{"formula": "CdAlBiTe", "sg": "R3m", "xc": "Boltzmann equation in r2SCAN", "ratio of coherence conductivity κc to total lattice thermal conductivity κL at room temperature (BTE with the r2SCAN functional) [%]": 1.00, "ratio of κL in the most conductive direction to that in the least conductive at room temperature (Boltzmann transport, r²SCAN)": 1.15, "minimum principal component of κph(300 K) from the BTE at the r²SCAN level [W/m·K]": 6.15, "mean ratio of phonon line width to phonon frequency at room temperature (DFT-BTE, r2SCAN) [%]": 1.10, "orientationally averaged κ_lat at room temperature from r2SCAN [W/m·K]": 6.8}
{"formula": "Lu3TaO7", "sg": "C222_1", "xc": "r2SCANh", "theoretical Eg^dir [eV]": 4.93, "theoretical Eg^SOC [eV]": 4.71, "density [g cm⁻³]": 9.71, "energy above the lowest-energy combination of other phases [meV/atom]": 11}